formula & space group & case & method & remark & result \\
\hline
Zn4Se3S & R3m & - & Boltzmann equation in r2SCAN & - & off-diagonal fraction κ$_{OD}$/κ$_{L}$ at 300 K (BTE, r2SCAN) 2.00 %; r2SCAN Boltzmann-transport lattice thermal conductivity anisotropy (highest/lowest direction) at 300 K 1.11; r2SCAN BTE phonon thermal conductivity κ$_{ph}$ in the direction of poorest heat conduction at 300 K 14.27 W/(m K); mean relative phonon linewidth at 300 K (BTE, r2SCAN) 1.40 %; isotropic average of the lattice thermal conductivity tensor at 300 K (Boltzmann transport, r2SCAN meta-GGA) 15.35 W/(m K); average lattice thermal conductivity at 300 K for a grain size of 20 nm (r2SCAN) 3.2 W/(m K) \\
Mn$_{4}$Ir$_{7}$Ge$_{6}$ & Im$\bar{3}$m & - & Meep, on r2SCAN & - & dense L/S contrast of the mask 97.1 %; mask ΔBF between two pitches 5.7 nm \\
V$_{3}$C & Cmcm & - & G0W0@r2SCAN & - & excited-electron lifetime at 2 eV from one-shot GW 7.7 fs; G₀W₀ IMFP for 2 eV electrons 1.6 nm; G₀W₀ IMFP for 5 eV electrons 0.4 nm; G0W0 quasiparticle lifetime of holes 2 eV below the Fermi level 4.9 fs; inelastic mean free path (IMFP) of 2 eV holes from G₀W₀ 0.8 nm \\
YAuS$_{2}$ & P6$_{3}$/mmc & - & r2SCAN meta-GGA & - & lattice contribution to the thermal conductivity at 300 K, maximized over direction (Boltzmann equation, r2SCAN functional) 4.87 W/(m K); lattice thermal conductivity enhancement on isotopic purification at 300 K (r2SCAN) 0.23 % \\
half-Heusler NdPdBi & - & - & r2SCAN+rVV10 & - & bulk modulus B$_{0}$ 85 GPa \\
YMnIr & Imma & - & r2SCAN meta-GGA & - & net spin moment 0.00 μB/atom \\
SrZr(BO$_{3}$)$_{2}$ & R$\bar{3}$ & temperature: 300 & HSE06 hybrid DFT & - & phonon thermal conductivity in the direction of highest conductivity at 300 K from HSE06 Boltzmann transport calculations 5.31 W/(m K); κ$_{L}$,avg (300 K, isotopically pure, BTE, HSE06) 4.78 W/(m K); fractional four-phonon scattering rate Γ$_{4}$/Γ$_{tot}$ of heat-carrying phonons at 300 K from the HSE06 Boltzmann transport equation (BTE) 7.8 %; phonon MFP at 50% of cumulative κ$_{L}$ at 300 K from the HSE06 Boltzmann transport equation 20.1 nm; lattice thermal conductivity along the a axis at 300 K from the Boltzmann transport equation with HSE06 5.31 W/(m K); b-axis lattice thermal conductivity at 300 K (HSE06, phonon BTE) 5.31 W/(m K) \\
ordered MgPbAs$_{0.5}$P$_{1.5}$ & C2 & - & r2SCAN+rVV10 & - & formation energy per atom -0.20 eV atom⁻¹ \\
CuNiV$_{4}$O$_{12}$ & C2 & - & Boltzmann equation in r2SCAN+U & without scattering by spins & r2SCAN+U anisotropy ratio (max/min) of the lattice thermal conductivity at 300 K 1.64; lattice thermal conductivity κ$_{l}$ along the lowest-conductivity direction, calculated with r²SCAN+U at 300 K 1.71 W/(m K); r2SCAN+U BTE lattice thermal conductivity κ$_{lat}$ at 300 K, averaged over x, y and z 2.20 W/(m K) \\
MnPd$_{3}$Ge$_{2}$ & Pnma & - & r2SCAN meta-GGA & the magnetic order is undecided & net spin moment 0.66 μB/atom \\
liberite (lithium beryllium silicate) & - & - & HSE06 hybrid DFT & - & calculated E$_{g}$ (direct) 8.32 eV \\
ordered Rb$_{0.8}$Na$_{0.2}$TaO$_{3}$ & Pm & - & r2SCANh & - & calculated E$_{gap}$ with SO coupling 3.47 eV; crystallographic density D$_{x}$ 7.73 g cm⁻³; energy above the convex hull of competing phases 28 meV per atom \\
Ba$_{2}$Y$_{2}$Zn$_{8}$O$_{13}$ & Cm & - & r2SCAN meta-GGA & - & crystallographic density D$_{x}$ 5.53 g cm⁻³; energy above the convex hull of competing phases 45 meV per atom; E$_{coh}$ 4.68 eV atom⁻¹ \\
Ti$_{5}$Tl & R32 & - & r2SCAN meta-GGA & - & calculated band gap 0.00 eV \\
CaIn$_{7}$ & Fm$\bar{3}$m & - & r2SCAN meta-GGA & - & crystallographic density D$_{x}$ 6.70 g cm⁻³; E$_{coh}$ 2.55 eV atom⁻¹; DOS at E$_{F}$ 0.50 per eV per atom \\
ordered CuInSe$_{1.5}$S$_{0.5}$ & C2 & temperature: 300, mass of: Se, mass: 127.6 & Boltzmann equation in r2SCAN+rVV10, with Se's mass set to 127.6 & - & average lattice thermal conductivity at 300 K (BTE, r2SCAN) with the atomic mass of one element changed 5.54 W/(m K); phonon thermal conductivity κ$_{ph}$ in the highest-κ direction at 300 K, from the Boltzmann equation with r2SCAN and a modified mass for one element 5.68 W/(m K); smallest principal component of the lattice thermal conductivity tensor at 300 K from the Boltzmann transport equation with r²SCAN and a modified mass for one element 5.37 W/(m K); ratio of maximum to minimum directional lattice thermal conductivity at 300 K from the Boltzmann transport equation with r2SCAN and an altered atomic mass for one element 1.06; r2SCAN BTE isotope-pure κ$_{ph}$ at T = 300 K, averaged over directions, with one element assigned a different mass 5.61 W/(m K); mean fractional linewidth ⟨Γ/ω⟩ at T = 300 K from the phonon BTE (r2SCAN, one element assigned a different mass) 2.05 % \\
CdZn4Se4S & Imm2 & - & AMSET without the carriers' screening of phonons (r2SCAN's bands fitted to HSE06's, with spin-orbit coupling) & - & fraction of electron scattering due to polar phonons in the pure crystal at 900 K 96 %; thermoelectric power factor (PF) anisotropy ratio, best/worst axis, with electron doping optimised for the best axis (AMSET, T = 900 K) 1.0; maximum n-type power factor along the best axis at 900 K (AMSET) 4.9 μW/(cm K²); n-type electrical conductivity from AMSET at a carrier density of 10¹⁹ cm⁻³ and T = 900 K 104 S/cm; electron mobility at n = 10¹⁹ cm⁻³ and 900 K (AMSET) 65 cm²/(V s) \\
chalcopyrite BeGeP$_{2}$ & - & - & r2SCAN meta-GGA & - & static dielectric constant ε$_{0}$ 10.7 \\
ilmenite-type lithium metaarsenate & - & - & HSE06 hybrid DFT & - & phonon thermal conductivity in the direction of highest conductivity at 300 K from HSE06 Boltzmann transport calculations 30.31 W/(m K) \\
GaAl4Sb5 & Imm2 & - & TASK & - & calculated TASK band gap indirectness (E$_{dir}$ − E$_{g}$) 0.33 eV \\
Na2Mg3Mo4O16 & P1 & - & r2SCAN, without spin-orbit coupling, over all directions & - & m$_{e}$* 36.09 m₀ \\
B$_{2}$AsP & I$\bar{4}$2d & - & r2SCAN+rVV10 & - & net spin moment 0.00 μB/atom \\
Ta$_{6}$Zn$_{7}$ & R$\bar{3}$m & (11$\bar{2}$0)-oriented surface & r2SCAN meta-GGA & - & vacuum work function 4.67 eV \\
LuAM (LuAM) & - & - & r2SCAN0 & without LO-TO splitting & highest-frequency Γ mode without LO–TO splitting 934 cm^-1 \\